First-principles data

- osbornite (TiN): MS2 near-Fermi-level density of states (DOS, window half-width ≈ 0.2 eV) 0.406 states/eV per atom, ⟨vF⟩ 7.386 10⁵ m/s
- LaBiTi2O6 [R32, No. 155]: RPBE near-Fermi-level density of states (DOS, window half-width ≈ 0.2 eV) 0.500 states/eV per atom
- Ca3Pb [Pm-3m, No. 221], under uniaxial strain of +1.6% in the [001] direction, other dimensions fixed: DFT (PBE) (remark: doubtful) near-Fermi-level density of states (DOS, window half-width ≈ 0.2 eV) 0.312 states/eV per atom
- CoCu [P-3m1, No. 164]: DFT (PBEsol) near-Fermi-level density of states (DOS, window half-width ≈ 0.2 eV) 0.526 states/eV per atom, ⟨vF⟩ 4.956 10⁵ m/s, spin polarization around the Fermi energy -39.90 %, maximum site-projected spin moment 1.725 Bohr magnetons
- Pd2Au [P63/mmc], at 6 GPa: DFT (PBEsol) near-Fermi-level density of states (DOS, window half-width ≈ 0.2 eV) 1.327 states/eV per atom
- NbMoPt6 [P-6m2], +2% uniaxial strain along [0001]: r2SCAN+rVV10 near-Fermi-level density of states (DOS, window half-width ≈ 0.2 eV) 0.514 states/eV per atom
- BaSrW2O6 [Fm-3m, No. 225]: DFT (LDA) near-Fermi-level density of states (DOS, window half-width ≈ 0.2 eV) 0.314 states/eV per atom
- VZn3 [Pm-3m, No. 221]: DFT (LDA) near-Fermi-level density of states (DOS, window half-width ≈ 0.2 eV) 0.451 states/eV per atom, ⟨vF⟩ 3.866 10⁵ m/s
- Ni5CuSb2 [Amm2, No. 38]: revPBE near-Fermi-level density of states (DOS, window half-width ≈ 0.2 eV) 0.913 states/eV per atom
- LuN2 [Fm-3m, No. 225]: DFT (PBE) near-Fermi-level density of states (DOS, window half-width ≈ 0.2 eV) 1.245 states/eV per atom, ⟨vF⟩ 3.536 10⁵ m/s
- Sr2TiNbO6 [P4/mmm, No. 123], +0.8% isotropic strain within the (110) plane: WC near-Fermi-level density of states (DOS, window half-width ≈ 0.2 eV) 0.212 states/eV per atom, ΔE vs. the undeformed cell 1.916 meV per atom, mean biaxial stress (tension positive) 3.033 GPa
- VWSi4 [C2/m, No. 12], uniaxial strain ∥ [010]: +2%: DFT (r2SCAN) near-Fermi-level density of states (DOS, window half-width ≈ 0.2 eV) 0.306 states/eV per atom, ΔE vs. the undeformed cell 4.128 meV per atom, uniaxial stress σ (positive in tension) 5.048 GPa